DFT results

When Ba2Ag3Zn4Ga (P-4m2) is calculated with DFT (r2SCAN), the Ba-5d N(E<sub>F</sub>) per eV per Ba atom is 0.83, the Ag-4d N(E<sub>F</sub>) per eV per Ag atom is 0.038, the Zn-3d N(E<sub>F</sub>) per eV per Zn atom is 0.006, the Ga-4s N(E<sub>F</sub>) per eV per Ga atom is 0.040 and the Ga-4p N(E<sub>F</sub>) per eV per Ga atom is 0.76.

We ran DFT (r2SCAN) on hexagonal Ni<sub>3</sub>Ce (P6<sub>3</sub>/mmc, no. 194) and found that its ⟨V<sub>Bader</sub>⟩(Ce) is 18.1 Å3 and its ⟨V<sub>Bader</sub>⟩(Ni) is 12.8 Å3.

When CaF2 (Fm-3m) is measured, the band gap is 11.8 eV. When tetragonal CaF<sub>2</sub> (P4<sub>2</sub>/mnm, no. 136) is calculated with r2SCAN with spin–orbit coupling, the r2SCAN-calculated gap including spin-orbit effects is 7.60 eV.

We ran r2SCAN+U on monoclinic MnCeRb<sub>2</sub>O<sub>4</sub> (P2/m, no. 10) and found that its density-of-states mass of conduction electrons is 17 m₀, its conduction-band effective DOS at room temperature is 1.7e+21 cm⁻³, its energy distance to the next-lowest conduction band with the same spin orientation is 0.00 eV, its hole effective mass m<sub>p</sub>* is 4.3 m₀, its valence-band density-of-states effective mass is 7.1 m₀ and its effective density of states at the valence band edge at room temperature is 4.8e+20 cm⁻³.

We ran DFT (r2SCAN) on orthorhombic CuMgSr<sub>6</sub> (Amm2, no. 38) and found that its V/N is 46.0 Å³/atom.

When cubic PdCo<sub>4</sub>Ta (F-43m, no. 216) is calculated with DFT (r2SCAN), the electron occupation of the 5d subshell per tantalum atom is 4.1, the mean energy of the filled tantalum 5d states measured from the Fermi level is -2.91 eV, the electron occupation of the 3d subshell per cobalt atom is 7.7, the mean energy of the filled cobalt 3d states measured from the Fermi level is -2.98 eV, the electron occupation of the 4d subshell per palladium atom is 9.2 and the mean energy of the filled palladium 4d states measured from the Fermi level is -3.59 eV.

When SrCaZnGe (F-43m) is calculated with DFT (r2SCAN), the ε″ (interband, 3 eV) is 8.7 and the ε″ (interband, 5 eV) is 4.0.

When tetragonal Rh<sub>2</sub>BaGe<sub>2</sub> (I4/mmm, no. 139) is calculated with DFT (r2SCAN), the V/N is 21.4 Å³/atom.